Calculated properties

| Compound | Case | Method | d(I–H) for the bond broken by the reaction [Å] | Mayer bond order of the I–H bond broken in the reaction | r(Ru–I) for the bond made in the reaction [Å] | Ruthenium-iodine bond order from Mayer analysis for the bond that the reaction forms | r(Ru–H) for the bond made in the reaction [Å] | Ruthenium-hydrogen bond order from Mayer analysis for the bond that the reaction forms |
|---|---|---|---|---|---|---|---|---|
| the transition state of the gas-phase oxidative addition Ru(Me-amd)2(CO) + HI → RuH(Me-amd)2I(CO) | singlet path, step 2 of 2; Me-amd: N,N'-dimethylacetamidinate | ωB97X-D3(BJ) | 2.16 | 0.20 | 2.67 | 0.85 | 1.60 | 0.58 |